Simulation summary

* Ge2N2O in Imm2, #44: PBEsol+D3(BJ) hole effective mass mh* harmonically averaged over directions 1.458 m₀
* MoCrO6 in P21/m, #11, under biaxial strain of -1.5% in the (001) plane: AM05 hole effective mass mh* harmonically averaged over directions 1.751 m₀